Simulation summary

## monoclinic La6AgAuO12 (#12), -1.5% isotropic strain within the (001) plane
r²SCAN results
cell volume per atom: 15.3 Å3/atom

## tetragonal Ti3HfCN3 (#123)
HSE results
cell volume per atom: 10.1 Å3/atom

## hexagonal LaH3 (lanthanum trihydride) (#194)
PBEsol+D3(BJ) results
ΔE_f: -0.72 eV per atom

## NaAg3HfTe4 (P-43m), +0.8% uniaxial strain along [001]
PBEsol0 results
calculated band gap E_g: 2.95 eV

## trigonal BaTaRhO6 (#149)
HSE results
net magnetic moment μ: 0.22 Bohr magnetons per atom

## trigonal Sn6GeSi5 (#156)
vdW-DF3-opt2 results
cell volume per atom: 27.5 Å3/atom

## orthorhombic Co2Pd2Cu3 (#44), -1% uniaxial deformation along [100]
r²SCAN results
cell volume per atom: 12.5 Å3/atom

## CrO (P42/mmc), -1.6% biaxial strain in the (001) plane
MACE-MPA-0 (machine-learned potential) results
remark: doubtful: it relaxed to a cell whose proportions differ from the given one's by over 8%
strain energy: 4.470 meV per atom
avg. in-plane stress (+ = tension): -3.501 GPa

## V3Ag (Pm-3m)
GGA-PBEsol results
DOS near E_F (about ±0.2 eV): 1.639 states/eV per atom
⟨v_F⟩: 2.418 10⁵ m/s

## Zn9Te2SeC9 (P-62m)
r²SCAN results
cell volume per atom: 13.8 Å3/atom

## tetragonal Mg2CdZnTe4 (#121), -2% isotropic strain within the (001) plane
HSE results
cell length a: 6.283 Å
lattice parameter c: 26.21 Å
volumetric mass density: 4.729 g/cm^3
⟨d_NN⟩: 2.714 Å
minimum first-shell distance around Te: 2.663 Å
longest Te–neighbour distance in the first coordination sphere: 2.820 Å

## rhombohedral CdFeC2O6 (#148), ↑↓↑↓ spin stacking of (10-11) planes
r²SCAN results
cell volume per atom: 10.5 Å3/atom

## Pd3Cu3Au2 (Cmmm), +2% biaxial strain in the (001) plane, other dimensions held
GGA-PBEsol results
calculated band gap E_g: 0.00 eV

## hexagonal Au2InGa2 (#194), +3% uniaxial deformation along [0001]
GGA-PBEsol results
remark: doubtful
strain energy: 6.574 meV per atom

## tetragonal Ba3In2O6 (#139), +1.5% [100] uniaxial strain, lateral dimensions fixed
mTASK results
calculated E_g (direct): 2.792 eV

## Ba2CoNbO6 (Fm-3m)
HSE results
remark: doubtful: two programs disagree under PBEsol
calculated band gap E_g: 3.29 eV

## tetragonal Sr4TlV3O12 (#139)
PBE+U results
calculated lowest unoccupied minus highest occupied band energy on the Brillouin-zone sampling grid (can exceed the band gap, 0 if smaller than 0.1 eV): 1.00 eV

## cubic MgSnF6 (magnesium hexafluorostannate) (#225), at the lattice parameters of MgTiF6
GGA-PBEsol results
calculated E_g (direct): 5.454 eV

## orthorhombic AgCNSe (#58)
MACE-MPA-0 (machine-learned potential) results
remark: without LO-TO splitting
highest phonon wavenumber at q = 0 (without LO–TO splitting): 2151 cm^-1

## monoclinic Pb2Zr3O8 (#12), (010) in-plane biaxial strain of +1.5%, no out-of-plane cell relaxation
HSE results
calculated E_g (direct): 4.744 eV
strain energy: 2.340 meV per atom
avg. in-plane stress (+ = tension): 1.842 GPa

## trigonal SrPb2Te3 (#164)
GGA-PBEsol results
bulk elastic modulus: 42 GPa

## rhombohedral Sr2IrGe (#160)
MACE-MPA-0 (machine-learned potential) results
cell volume per atom: 32.8 Å3/atom

## cubic KTaO3 (potassium tantalate) (#221)
HSE results
remark: doubtful
harmonic mean of the directional hole effective masses: 1.430 m₀

## monoclinic CaAg2GeS3Se (#4)
r²SCAN results
harmonic mean of the directional hole effective masses: 0.732 m₀